r2SCAN+SOC gives SrLaAg2Sn2 (P-3m1, trigonal) a near-Fermi-level density of states (DOS, window half-width ≈ 0.2 eV) of 0.539 states/eV per atom.
DFT-LDA gives ScPt2Al3 (P6/mmm) a near-Fermi-level density of states (DOS, window half-width ≈ 0.2 eV) of 0.430 states/eV per atom.